Calculated properties

## Zr-O bond breaking by OH⁻(aq) in ZrO2 modeled as a Zr(OH)3-OZr(OH)3 cluster, no further explicit waters, etchant at 1 mol/L, hydrolysis
ωB97M-V/SMD//B3LYP-D4 results
remark: this method missed its lab check; includes the metal's uptake of water; the metal may hold too few waters; with so few waters the separated reactants lie too high, so the etchant seems too reactive; forms with a further bridge, which can be much lower, were left out
G(reactant complex) − G(separated reactants) at 25 °C: -90.8 kJ mol⁻¹
ΔG‡ (Zr–O cleavage, 25 °C, vs. separated reactants): -8.2 kJ mol⁻¹
product-complex free energy at 25 °C, referenced to the free reactants: -8.8 kJ mol⁻¹

## isolated Ni atom on the clean (101) surface of anatase-phase TiO2
rev-vdW-DF2 results
remark: the same calculation in r2SCAN+rVV10 missed its lab check on metal adatoms; the adatom is metastable, as it's lower once it enters or rearranges the surface; it lies within the top layers, so is no ordinary adatom; the program warned about an electronic state
E_ads (vs. isolated atom, negative = bound): -3.032 eV

## interstitial hydrogen in amorphous indium magnesium zinc oxide (In:Mg:Zn = 3:1:2), mean over sites, Fermi level at the conduction band minimum, against ½H2
HSE06 (relaxed in HSE06) results
remark: a learned potential made the glass; not checked against measurements; some of its traps are shallow in r2SCAN, and may ionise in a larger cell
E_form, charge state -1: 0.55 eV

## hydroxylated monoclinic ZrO2(001), with 7.5 bridging OH per nm², adsorbed product of the step O-Hf(NEtMe)3* + H2O → O-Hf(NEtMe)2(OH)* + HNEtMe (earlier: Hf(NEtMe)4 binds at O-H and loses NEtMe as HNEtMe), coverage 0.93 per nm²
r2SCAN on r2SCAN+rVV10 geometries results
remark: the product may have lower forms
adsorbate-induced VL shift vs. the surface before adsorption: -0.32 eV

## 5-atom Fe cluster on the β-Si3N4(10-10) surface terminated by 4.5 NH2 and 4.5 NH per nm², lowest form found, unreacted with the surface
rev-vdW-DF2 results
remark: the same calculation in r2SCAN+rVV10 missed its lab check; may include a change of the surface itself; an atom lies within the surface; rests on an intact structure that is metastable against reacting with the surface; a cluster changed between flat and heaped in this method; the flat form isn't level
energy to remove one atom from the cluster as an isolated adatom: 2.84 eV

## outward diffusion of F at the Rh(111) surface, the most weakly bound atom of an adsorbed layer of 5.3 F atoms/nm² (3 per cell), with the others left on the surface, from its most stable site 2.15 to 4.3 Å deep to that on the surface
RPBE + harmonic transition-state theory on rescaled rev-vdW-DF2 geometries and vibrations results
remark: not checked against measurements; a host atom moved far off its site; metastable, as a structure with a displaced host atom lies lower; a lower route may have been missed
log₁₀ k (T = 200 °C, k in s⁻¹): 2.9
log₁₀ k (T = 300 °C, k in s⁻¹): 4.5
log₁₀ k (T = 400 °C, k in s⁻¹): 5.6

## MoSi2 (molybdenum disilicide) (P6_222, No. 180), C40 structure, in tension along [10-10], other stresses relaxed
r2SCAN results
remark: treated as a metal, though r2SCAN gives it a small gap
dilatation at 13.9% applied strain in tension: 8.4 %
dilatation at 15% applied strain in tension: 8.9 %
dilatation at 16.2% applied strain in tension: 9.5 %
dilatation at 17.5% applied strain in tension: 10.2 %

## amorphous Ga-Zn-O with Ga:Zn = 5:1, Ga atom (bonded to 4 O; 3.65 Å from the defect) at an O vacancy (charge 0; the missing O was bonded to 2 Ga and 1 Zn; nearest metals Ga at 1.2 Å, Ga at 1.6 Å, Zn at 2.5 Å, Ga at 3.1 Å and Ga at 3.3 Å)
LAK on r2SCAN geometries results
remark: such values missed their lab check; a learned potential made the glass
quadrupole interaction constant C_Q of the ⁷¹Ga nucleus: -22.2 MHz

## 6-atom copper nucleus on α-cristobalite SiO2(101) bearing 4.9 single (non-geminal) silanols per nm², lowest form found, unreacted with the surface
r2SCAN+rVV10 results
remark: this method missed its lab check; the intact adatom is only metastable
cluster binding energy per atom vs. separated adatoms on the surface (positive = bound): 1.66 eV

## reaction Rh(CH2CHCH2)(CO)2* → Rh(CH2CHCH2)(CO)* + CO* on Si-terminated MnP-type RhSi(011) (axes b < a < c) precovered with 7.6 CH3 per nm², 1.58 nm² cell
optB88-vdW//rev-vdW-DF2 results
remark: the same calculation in rev-vdW-DF2 missed its lab check on clean surfaces' barriers; the layer rearranges into a higher form than its reference, and a lower one may exist; the barrier may be far too high, as the path may not begin at the reactant's lowest pose; the search may have missed a lower arrangement of the layer
forward barrier Ea,fwd, referenced to the adsorbed reactant: 0.74 eV

## amorphous indium gallium zinc oxide with an atomic ratio of In:Ga:Zn = 3:2:1, O atom (bonded to 2 Ga and 1 Zn; 3.99 Å from the defect) at interstitial H (charge -1; as a hydroxyl; nearest metals Zn at 2.4 Å, Zn at 2.6 Å, Ga at 2.7 Å, In at 2.7 Å and In at 3.0 Å)
LAK on r2SCAN geometries results
remark: such values missed their lab check; a learned potential made the glass; metals trap two of the electrons, and in HSE06 such forms are almost never as stable as charge +1; includes a lasting rearrangement of the glass
¹⁷O quadrupolar coupling constant C_Q: 4.92 MHz

## the reaction SiH2I2* → SiH2I* + I* on Si-terminated tetragonal WSi2(112) precovered with 14.5 Si per nm², 1.24 nm² cell
rev-vdW-DF2 results
remark: this method missed its lab check on clean surfaces' barriers; the surface itself rearranges; the layer rearranges into a lower form than its reference; an adsorbed state may be short-lived; the barrier may be far too high, as the path may not begin at the reactant's lowest pose; the search may have missed a lower arrangement of the layer
forward barrier Ea,fwd, referenced to the adsorbed reactant: 0.35 eV

## the reaction AlH3(N(CH3)3)* → AlH2(N(CH3)3)* + H* on Ru(0001) precovered with 11.8 F per nm², 1.02 nm² cell
RPBE//rev-vdW-DF2 results
remark: the saddle has no imaginary mode on a rigid slab; any barrier to entering the layer is left out; the saddle is mainly another motion than the bond's breaking
transition-state energy relative to the gas-phase reactant: -3.09 eV

## initial complex formed between Si(OCH3)2(OH)2 and H2O in the gas phase before protolytic cleavage to Si(OCH3)(OH)3 and CH3OH, singlet
r2SCAN-D4//ωB97X-D3(BJ) results
remark: not checked against measurements
298 K enthalpy referenced to the isolated reactants: -33.3 kJ mol⁻¹

## silicon (100)-(2×1) surface with one NH2 group and one hydrogen atom per dimer and the groups lined up on one side of the row, band of the Si-N stretch of NH2 bonded to Si (2 modes per cell) at the reacting site after the step N-H* + HfCl4 → N-HfCl3* + HCl, 1.2 nm² cell
rev-vdW-DF2 results
remark: the product may have lower forms
intensity-weighted ⟨ν̃_harm⟩: 775 1/cm

## beta-gallium oxide (C2/m, No. 12), N_O-C_O pair, charge +1, at a 3-fold site of O, C1 symmetry, local vibrational mode: the highest of 2, mainly a stretch of N-C
r2SCAN results
remark: its lab check passed, but had no case like this
change in harmonic vibrational frequency on ¹⁵N labelling of the ¹⁴N atom of the defect: -21.8 1/cm
Δω_harm (¹²C→¹³C at defect C): -31.6 1/cm

## cubic yttrium oxide, Ta_i, in the lowest form on its migration path
PBEsol results
remark: the supercell may bias an open shell's anisotropy; not checked against measurements
lowest eigenvalue of the elastic dipole tensor in charge state +2, with the Fermi level at the VBM (positive for lattice expansion): 10.7 eV
middle eigenvalue of the elastic dipole tensor, charge state +2, EF at the valence band maximum (positive for lattice expansion): 10.7 eV
maximum principal elastic dipole, charge +2, EF − E_VBM = 0 (positive for expansion): 15.5 eV

## alpha-alumina, Ru_Al, charge +2, spin 3/2, about C3 symmetry, nucleus: O with 1 Ru at 1.89 Å and 3 Al at 1.91 to 2.06 Å, 1.89 Å from the atom with the most spin, mean of 3 alike
r2SCAN on HSE06 geometries results
remark: in a test radical the isotropic part was over 25% off the all-electron value
isotropic part of the ¹⁷O hyperfine tensor: -9.12 MHz
¹⁷O dipolar hyperfine coupling T (A∥ = a_iso + 2T): 5.57 MHz

## As monovacancy near the interface of Al2O3-capped, Ga-terminated GaAs(001), 7.6 Å into the GaAs from interface 1, the upper cation-terminated (001) face of GaAs against Al2O3, at a site bonded to 4 Ga
HSE06 results
remark: one site in one model
net magnetic moment (spin only) in charge state +3: 0.00 μB
shortest Ga-Ga distance across the vacancy in charge state +3: 4.82 Å

## magnesium interstitial in amorphous SrTiO3, charge +2, mean over cells' lowest sites
r2SCAN results
remark: a learned potential made the glass
net atomic charge of Mg from Bader analysis: 1.73 e
M_tot: 0.0 μB

## Ti2AlN (P6_3/mmc, No. 194), Cl at a vacancy trap on the Ti sublattice, Cl next to 3 Ti, one Al atom moved from its own site to a site of Ti, including the vacancy's formation, Cl taken from Cl2 gas, removed Ti referred to the pure element
r2SCAN+rVV10 on rescaled r2SCAN geometries results
remark: not checked against measurements
E_sol (no ZPE): 2.91 eV
energy of solution corrected for zero-point vibrations using r2SCAN frequencies: 2.94 eV

## gas-phase protolysis Co(EtCp)2 + HI → Co(EtCp)I + EtCpH, EtCpH: 1-ethylcyclopentadiene
transition-state theory with Eckart tunneling on ωB97M-V//ωB97X-D3(BJ) results
remark: this method missed its lab check on rates; needs a change of spin, so may be far slower
common logarithm of the reaction probability per collision, high-pressure limit, 100 °C, quartet path: -12.6
common logarithm of the reaction probability per collision, high-pressure limit, 200 °C, quartet path: -10.7
common logarithm of the reaction probability per collision, high-pressure limit, 300 °C, quartet path: -9.5
common logarithm of the reaction probability per collision, high-pressure limit, 400 °C, quartet path: -8.7

## gaseous W(OMe)3, name: trimethoxotungsten
binary-encounter-Bethe (BEB) theory on G0W0 levels//ωB97X-D3(BJ) results
remark: not checked against measurements
electron-impact total ionization cross section (TICS) at 50 eV: 20.7 Å²
electron-impact total ionization cross section (TICS) at 70 eV: 21.8 Å²
electron-impact total ionization cross section (TICS) at 100 eV: 21.3 Å²
electron-impact total ionization cross section (TICS) at 200 eV: 17.1 Å²
electron-impact total ionization cross section (TICS) at 500 eV: 10.2 Å²
electron-impact total ionization cross section (TICS) at 1000 eV: 6.20 Å²

## amorphous indium gallium zinc oxide with an atomic ratio of In:Ga:Zn = 5:1:6, O atom (of a hydroxyl; neighbours In at 2.14 Å (which has 6 O), In at 2.40 Å (5 O); H at 0.988 Å; 0.99 Å from the defect) at an O vacancy holding two H (charge +2; as one H on metal and a hydroxyl; the missing O was bonded to 2 In and 1 Ga; nearest metals Ga at 1.8 Å, In at 2.3 Å, In at 2.4 Å, Zn at 3.4 Å and Zn at 3.7 Å)
HSE06 on r2SCAN geometries results
remark: such values missed their lab check; a learned potential made the glass; the sign means little, as η is near 1
¹⁷O quadrupolar coupling constant C_Q: 5.16 MHz
quadrupolar asymmetry: 0.79

## hydroxylated rutile SnO2(110) with surface densities of 4.7 terminal and 4.7 bridging OH per nm², C atom (in C2H5Zn; bonded to 2 H, C and Zn) of the adsorbed product of the step O-H* + ZnEt2 → O-ZnEt* + C2H6, coverage 0.78 per nm²
r2SCAN on r2SCAN+rVV10 geometries results
remark: the product may have lower forms
Q_Bader of C (ground state): -0.24 e
net Bader charge of the core-ionized carbon atom, core-hole charge included: -1.13 e
adsorbate's uptake of Bader electrons in response to core ionisation (overstates the charge transfer): 0.18

## w-aluminum nitride, V_Al-Ga_Al pair, charge 0, spin 3/2, about Cs symmetry, nucleus: Al with 4 N at 1.87 to 1.89 Å, 1.88 Å from the atom with the most spin, mean of 2 alike
DD-PBE0 on HSE06 geometries results
²⁷Al CQ: 3.00 MHz
integrated spin magnetization in the atom's Voronoi volume: 0.003 electrons

## wet-etch reaction in which liquid water breaks the Si-Si bond of silicon modeled as a Si(SiH3)(OH)2-SiH3 cluster, 1 further explicit water, in pure water, an alternative to the lowest path found, direct path with no adduct
DLPNO-CCSD(T)/CBS//B3LYP-D4 plus ωB97M-V/SMD solvation results
remark: this method missed its lab check
Gibbs energy of activation at 25 °C taken as the largest increase from the reactants or any preceding minimum: 131.0 kJ mol⁻¹

## AlCpCl2* → AlCpCl* + Cl* on the Al/Ru-terminated RuAl(110) surface
RPBE//rev-vdW-DF2 results
remark: an adsorbate's ring lies on the surface, and has nearly left its metal; the top lies below the separated reactants or products
forward barrier Ea,fwd, referenced to the adsorbed reactant: 0.22 eV

## a-SiOC (9 at.% C, H-free, Si42C10O64 supercell), reaction Si-C + H2S → Si-SH + H-C of one molecule with one Si-C bond, at one 1.97 Å bond picked for a low product, with the attacked Si bonded to 3 O and 1 C, and the leaving C to 4 Si at angles of 100°, 110° and 111° to the bond
PBE0-D3(BJ) on r2SCAN+rVV10 geometries results
remark: not checked against measurements; the glass is a bond-switching model
E(pre-reaction complex) − E(empty glass) − E(free molecule): -0.48 eV

## tetragonal germanium dioxide, Cu_Ge, charge 0, spin 3/2, about Cs symmetry
DD-PBE0 on HSE06 geometries results
net unpaired spin on all copper atoms combined: 1.13 electrons
net unpaired spin on all germanium atoms combined: -0.01 electrons
net unpaired spin on all oxygen atoms combined: 1.89 electrons

## F at a regular Si–Si bond near the interface of SiO2 on Si0.75Ge0.25(001) held at the Si lattice constant by strain, 1.5 Å into the Si0.75Ge0.25 from interface 1
HSE06 results
remark: one site in one model; the passivant doesn't stay bonded at the defect; the defect moves or rebonds away from this site; its depth differs with its charge
net magnetic moment (spin only) in charge state 0: 1 μB
nearest-neighbor distance of the F atom, to Si, charge state 0: 1.593 Å
IAO atomic charge of F for the defect in charge state 0: -0.54 e
max. Hirshfeld spin per atom (Ge, q = 0): 0.52 μB

## 4H-SiC (P63mc), Cl on C's site next to vanadium (V, which isn't a vacancy) on Si's site, on the quasi-cubic site of C and the quasi-cubic site of Si, net spin 3 μB at charge +1 and 2 μB at charge 0
r2SCAN results
remark: the spin is unsure; such values missed their lab check
emission bandwidth at 0 K for hole capture by a center of charge 0: 0.43 eV